{"compound": "C6H4CdN4S2", "space_group": "P21/m", "system": "hole transport", "method": "r2SCAN + SOC", "S at carrier concentration 1e+18 cm⁻³ and T = 900 K [uV/K]": 770, "S at carrier concentration 1e+19 cm⁻³ and T = 900 K [uV/K]": 571, "S at carrier concentration 1e+20 cm⁻³ and T = 900 K [uV/K]": 373, "S at carrier concentration 1e+21 cm⁻³ and T = 900 K [uV/K]": 174}